Calculated properties

DFT-r2SCAN gives Ag3Zn3Sn2 (Pm) (+1% (010) biaxial strain, out-of-plane dimension fixed) a mean distance to the nearest neighbour of 2.751 Å.
DFT (LDA) gives Co3Pd (Imm2) (-3% uniaxial strain along [100]) a density of states within about 0.2 eV of the Fermi level of 0.909 states/eV per atom, a mean Fermi velocity of 3.333 10⁵ m/s, a spin polarisation near the Fermi level of -68.12 % and a largest spin moment on one atom of 1.724 μB.
DFT-r2SCAN predicts that Mn4AlSiO8 (P-1) has a net magnetic moment of 0.1 μB/atom.
DFT-PBEsol predicts that a nanosheet of ordered FeSe0.5Te0.5 has a net magnetic moment of 0.9 μB/atom.
MS2 gives TaSiC2 (R3m) a density of states within about 0.2 eV of the Fermi level of 0.379 states/eV per atom and a mean Fermi velocity of 3.687 10⁵ m/s.
DFT (LDA) predicts that SiGe (Pmma) has a calculated band gap of 0.2 eV. Experiment gives Si0.5Ge0.5 (alloy, amorphous) an optical gap of 1.45 eV (film, hydrogenated a-Si,Ge:H, about 50 at.% Ge, glow discharge, Tauc plot).
PET-OMAD-S (machine-learned potential) predicts that PbCdSe2 (Cm) has a lowest optical phonon at the zone centre (negative if imaginary) of 37.97 cm⁻¹.
DFT-PBE predicts that wurtzite ZnSe (P63mc) has a density of 5.074 g/cm³, a mean distance to the nearest neighbour of 2.483 Å, a lattice constant a of 4.050 Å, a lattice constant c of 6.652 Å and a mean distance from the Se site to its 4 nearest neighbours of 2.485 Å. Experimentally, it has a density of 5.26 g/cm³ (wurtzite, 300 K) and a = 3.996 Å (wurtzite, 298 K, metastable phase).
PBE+D3(BJ) gives CdSn3Cu2O6 (P4mm) ((001) biaxial strain, ε = -0.75%) a density of states within about 0.4 eV of the Fermi level of 0.249 states/eV per atom, a spin polarisation near the Fermi level of -2.90 %, an energy relative to the unstrained cell of 0.998 meV/atom and a mean in-plane stress, positive in tension of -1.571 GPa.
HSE06@PBE gives Rh2S3 (R-3c) (external pressure of 6 GPa) a calculated band gap of 1.1 eV. Experimentally, Rh2S3 (orthorhombic, Pbcn) at ambient pressure has a band gap of 0.8 eV (thermal gap).
DFT-PBEsol predicts that GeSi7 (Pmm2) (+1.5% shear strain between [100] and [010]) (remark: doubtful: the k-points may have missed a band edge, or a crossing of bands) has a mean electron effective mass of 0.35 m_e.
DFT-PBEsol predicts that MnTe (I-4m2) has a calculated band gap of 1.0 eV. In the lab, MnTe (NiAs type, P63/mmc) shows an optical gap of 1.3 eV (approximate value).